First-principles data

molybdenum (#229), step edge parallel to [01-1] (vicinal tilt toward (111)) between (211) terraces, 1 ML high, unreconstructed / r2SCAN+rVV10 on rescaled PBEsol geometries (remark: this method missed its lab check; not converged with the slab's thickness or the k-mesh; depends on the convention for the terraces' area, here their perpendicular projection; not resolved from 1) / step energy per unit length normalized to that of the step along [-111] 1.03
wolfram (#229), [001]-oriented step edge on the (110) face, 1 ML high, unreconstructed / r2SCAN+rVV10 on rescaled PBEsol geometries (remark: this method missed its lab check) / step energy per unit length normalized to that of the step along [1-11] 1.46 / isolated-step energy per unit length (extrapolated from terrace widths of 4.5 to 13.4 Å) 324.9 meV/Å
elemental rhodium (#225), close-packed ledge of type A, with a fourfold microfacet, on (111)-oriented surfaces, 1 ML high, unreconstructed / DFT (PBEsol) (remark: the same calculation in r2SCAN+rVV10 missed its lab check) / step energy ratio β/β_B (per unit length, B = close-packed step with a triangular microfacet) 1.09 / isolated-step energy per unit length (extrapolated from terrace widths of 6.2 to 13.1 Å) 209.3 meV/Å
copper (#225), [11-2]-oriented open step edge on the (111) face, 1 ML high, unreconstructed / r2SCAN+rVV10 on rescaled PBEsol geometries (remark: this method missed its lab check) / step energy ratio β/β_B (per unit length, B = close-packed step with a triangular microfacet) 1.17 / isolated-step energy per unit length (extrapolated from terrace widths of 5.0 to 12.6 Å) 143.6 meV/Å
scandium trialuminide, [11-2]-oriented open step edge on the (111) face, L12 structure, unreconstructed, one layer high / r2SCAN+rVV10 on rescaled PBEsol geometries (remark: this method missed its lab check) / ratio of step energies (this one's per length to that of the A step (close-packed, with a square microfacet)) 1.58
aluminium (#225), [010]-oriented step edge on the (100) face, 1 ML high, unreconstructed / r2SCAN+rVV10 on rescaled PBEsol geometries (remark: this method missed its lab check; not converged with the slab's thickness or the k-mesh) / step energy per unit length normalized to that of the step along [011] 1.29 / isolated-step energy per unit length (extrapolated from terrace widths of 6.0 to 14.1 Å) 69.2 meV/Å